First-principles data

According to r2SCAN+D3(BJ), Si3 Ta2 W1 (space group Cmcm, #63) (remark: doubtful: it includes the strain energy of another functional's geometry) has a ΔH_f of 0.18 eV/atom.